Simulation summary

When CoNi₂Cu in P2/m, #10 (-1.6% uniaxial deformation along [010]) is calculated with PBE, the net magnetization is 0.68 μB per atom.
When Fe₆PtNi₅ in P4/mmm, #123 (+0.8% uniaxial deformation along [110]) is calculated with PBE, the net magnetization is 1.65 μB per atom.
We ran r²SCAN on FeIr3Ni3Ge in P4mm (remark: not the ground state) and found that its net magnetization is 0.63 μB per atom.
We ran PBEsol on AgCo2 in P-3m1 and found that its net magnetization is 1.12 μB per atom.